First-principles data

interface-adjacent O vacancy for o-HfO₂(100) on a-SiO₂, 5.0 Å into the amorphous SiO2 from interface 1, total charge 0, reaction: Si-Si + a free H atom → Si• + H-Si, or a bridge of H; DFT (r2SCAN) (remark: one path at one site in one model; an end point may not be fully relaxed; may include a change elsewhere in the stack; the start is hardly a minimum; not checked against measurements); initial-state energy referenced to the neutral site and a free hydrogen atom -0.07 eV